Simulation summary

crystal  symmetry  case  method  remark  surface energy per unit area [J m⁻²]
scheelite-type yttrium arsenate  -  (001) facet, slab thickness = 11.1 Å  WC  doubtful: it includes the strain energy of another functional's geometry  0.83
RhCo  P-6m2  (11-20) surface, 6.5 Å film  PET-OMat-S (machine-learned potential)  -  2.36